compound  system  functional  remark  result
elementary step SiH3N(C(CH3)(NCH(CH3)2))(CH(CH3)2)* → SiH3* + iPr-AMD* over Cu(111)  iPr-amd: N,N'-diisopropylacetamidinate  harmonic transition-state theory on rev-vdW-DF2  this method missed its lab check on barriers  log10 of the backward rate constant in s⁻¹ (300 °C, per site at unit coverages) 6.0; log10 of the reaction probability per collision from the gas (300 °C) -3.1
diffusion of the pair of substitutional C and a vacancy on Si sites in bulk tetragonal WSi2  -  r2SCAN  this method missed its lab check  migration barrier 1.73 eV